Compound, System, Theory, Remark, Indium-115 quadrupolar coupling C_Q [MHz]
amorphous InGaZnO4 of low density (4.75 g/cm³), "In atom (bonded to 5 O at 2.05 to 2.31 Å), defect-free, quenched sample 5", HSE06 on r2SCAN geometries, "such values missed their lab check, which had only other elements; a learned potential made the glass", -284